[r2SCAN meta-GGA] Pt₂Ni₈Ga(110) surface in C2/m, 6.9 Å thick: surface energy γ = 2.4 J/m2
[TASK] CuAlSTe in Cc, bismuth at the tellurium position, 1/8 substitution: total magnetic moment per cell = 0.988 μB, largest atomic spin magnetic moment = 0.272 μB
[HSE06 hybrid DFT] Ga₅AlN₃As₃(101̄0) surface in P31m, 5.3 Å thick: electron affinity (EA) = 4.0 eV
[DFT (PBEsol)] TlSe-type InGaTe₂(100) surface, 12.4 Å thick: ionization potential (IP) = 4.8 eV